Computed values

Calculations on the reaction aniline → NHPh* + H* (by N-H scission, opening one of the surface's Si-O bonds) on amorphous SiO2 with 4.1 OH per nm² (1.45 nm² cell) with HSE06-D3(BJ)//r²SCAN+rVV10 (remark: r2SCAN+rVV10 missed its lab check on barriers; one patch of a glass that a learned potential made; the slab has a lower form) yield an activation energy from the adsorbed state of 1.81 eV and a transition-state energy relative to the separated reactants of 0.65 eV.

With rev-vdW-DF2//r²SCAN+rVV10, we obtain for the etch step (*Si)SiH2(OH) + HCl(g) → *SiH + SiH2Cl(OH)(g) (HCl breaking the last Si-Si back bond) on H-terminated Si(111) (one H per surface Si atom) (1.15 nm² cell) (remark: r2SCAN+rVV10 missed its lab check on barriers) an activation barrier relative to the adsorbed reactants of 1.33 eV, a transition-state energy relative to the separated reactants of 1.01 eV and a reverse activation energy relative to the adsorbed products of 1.95 eV.

With RPBE//r²SCAN+rVV10, we obtain for the reaction SiH3CH3(g) → SiH2CH3* + H* (dissociative adsorption) at the two atoms of one dimer (bare Si and bare Si) on clean Si(001)-2×1, with one Ge atom in the nearest like top site that isn't bonded to the site (2.36 nm² cell) (remark: r2SCAN+rVV10 missed its lab check on barriers) an activation barrier relative to the adsorbed state of 0.25 eV, a transition-state energy relative to the separated reactants of 0.29 eV, an activation energy of the reverse reaction of 1.92 eV and a max(E_j − E_i) over all states i and later states j of the reaction path of 0.29 eV.

Calculations on the reaction N-H* + SiH2(NEt2)2 → N-SiH(NEt2)2* + H2 (first ligand exchange) on β-Si3N4(0001) with respective NH2 and NH surface densities of 6.0 and 6.0 nm⁻² (1.50 nm² cell) with HSE06-D3(BJ)//r²SCAN+rVV10 (remark: r2SCAN+rVV10 missed its lab check on barriers) yield an energy barrier relative to the adsorbed reactants of 1.39 eV, a transition-state energy relative to the separated reactants of 0.63 eV, a reverse activation energy relative to the adsorbed products of 1.69 eV and an overall barrier for reaction and desorption, taken as the largest uphill energy difference from any earlier to any later state of 1.39 eV.

With RPBE//r²SCAN+rVV10, we obtain for the reaction Cl* + H* → HCl(g) (recombinative desorption) at the two atoms of one dimer (Ge-Cl and Ge-H) on Ge(001)-(2×1):Cl surface, apart from the reacting sites (2.56 nm² cell) (remark: r2SCAN+rVV10 missed its lab check on barriers) a barrier height of 1.36 eV, a reverse activation energy from the adsorbed products of 0.25 eV and an energetic span of the reaction path, desorption included (largest rise from any state to a later one) of 1.36 eV.